Computed values

delta-gallium(II) selenide (space group P6₃mc); an independent-particle absorption spectrum (r²SCAN, shifted to HSE06's gap); calculated height of the onset of absorption above the band gap: 0.33 eV; birefringence at 589 nm: 0.056; refractive index at 589 nm: 2.93 [measured: GaSe (P-6m2): size of the birefringence = 0.34; GaSe (phase not stated): refractive index = 3 (at 514 nm)]
Ac4Cd3In5 (space group P3m1), spin-orbit: if heavy; the Boltzmann equation for a metal (on r²SCAN's electron-phonon coupling, with PBEsol's spin-orbit correction); phonon-limited resistivity at 300 K in r2SCAN, with any correction for spin-orbit coupling: 72.74 μΩ cm; phonon-limited resistivity at 300 K along the best direction in r2SCAN, with any correction for spin-orbit coupling: 56.74 μΩ cm; ratio of the highest to the lowest resistivity by direction in r2SCAN, with any correction for spin-orbit coupling: 2.94; mean free path of electrons at 300 K in r2SCAN, with any correction for spin-orbit coupling: 5.6 nm; Drude lifetime of the electrons at 300 K in r2SCAN, with any correction for spin-orbit coupling: 9.6 fs; resistivity at 300 K of a square wire 8 nm wide in r2SCAN, with any correction for spin-orbit coupling: 80.3 μΩ cm